Calculations on a-Ga₂O₃ (no defects, quench #4) with r2SCAN ΔSCF (remark: such values missed their lab check; a learned potential made the glass) yield a Δ[EB(O 1s) − EB(Ga 2p)] (mean binding energies, relative to crystalline β-Ga₂O₃) of -0.12 eV.